Computed values

## Co3(PO4)2·8H2O in C2/m
r2SCAN+U+rVV10 results
elastic constant C$_{46}$: -0.7 GPa

## SrCoAs$_{2}$O$_{7}$ in P2$_{1}$/c, monoclinic
r2SCAN+U results
elastic constant C$_{46}$: -8.3 GPa

## Pd$_{2}$Cu$_{3}$Au in Cmmm, orthorhombic
DFT-r2SCAN results
elastic constant C$_{44}$: 94.9 GPa
elastic constant C$_{55}$: 94.4 GPa
elastic constant C$_{66}$: 51.6 GPa

## platinum(II) sulfate in Ibam, orthorhombic
r2SCAN+rVV10 results
elastic constant C$_{11}$: 187 GPa
elastic constant C$_{12}$: 16.2 GPa
elastic constant C$_{13}$: 141 GPa
elastic constant C$_{22}$: 40.4 GPa
elastic constant C$_{23}$: 17.3 GPa
elastic constant C$_{33}$: 252 GPa

## La$_{4}$RuRh$_{2}$ in C2/m, monoclinic
DFT-r2SCAN results
elastic constant C$_{11}$: 69.1 GPa
elastic constant C$_{12}$: 50.2 GPa
elastic constant C$_{13}$: 43.9 GPa
elastic constant C$_{22}$: 127 GPa
elastic constant C$_{23}$: 57.8 GPa
elastic constant C$_{33}$: 82.3 GPa

## C12H14Cl4CuF2N2 in P21/c
r2SCAN+rVV10 results
elastic constant C$_{46}$: 0.6 GPa

## Ba$_{4}$YCu$_{3}$O$_{9}$ in Pm$\bar{3}$n, cubic
DFT-r2SCAN results
elastic constant C$_{11}$: 219 GPa
elastic constant C$_{12}$: 66.3 GPa
elastic constant C$_{44}$: 47.1 GPa

## Nb$_{6}$ZnIn in Cmmm, orthorhombic
DFT-r2SCAN results
elastic constant C$_{44}$: 42.5 GPa
elastic constant C$_{55}$: 110 GPa
elastic constant C$_{66}$: 109 GPa

## Eu$_{2}$SnO$_{4}$ in Pbam, orthorhombic
DFT-r2SCAN results
elastic constant C$_{44}$: 67.2 GPa
elastic constant C$_{55}$: 46.7 GPa
elastic constant C$_{66}$: 62.4 GPa

## Ca3GeSe4 in Pmm2
r2SCAN+rVV10 results
elastic constant C$_{44}$: 22.7 GPa
elastic constant C$_{55}$: 45.5 GPa
elastic constant C$_{66}$: 24.8 GPa

## C$_{18}$H$_{16}$Cl$_{2}$N$_{4}$O$_{2}$S$_{2}$ in P$\bar{1}$, triclinic
r2SCAN+rVV10 results
elastic constant C$_{24}$: 11.2 GPa
elastic constant C$_{25}$: -1.1 GPa
elastic constant C$_{26}$: 3.9 GPa
elastic constant C$_{34}$: 6.4 GPa
elastic constant C$_{35}$: -2.2 GPa
elastic constant C$_{36}$: -1.5 GPa

## HT-TiPtGe in Pnma
DFT-r2SCAN results
elastic constant C$_{11}$: 257 GPa
elastic constant C$_{12}$: 137 GPa
elastic constant C$_{13}$: 125 GPa
elastic constant C$_{22}$: 273 GPa
elastic constant C$_{23}$: 151 GPa
elastic constant C$_{33}$: 334 GPa